PtGa₂Se₄ [I4/m]
functional: r2SCAN+rVV10
lowest zone-center optical phonon frequency: 85 cm⁻¹
maximum phonon frequency ω_max at Γ (with NAC): 291 cm⁻¹
inverse effective dielectric constant (1/ε∞ − 1/ε_0): 0.0251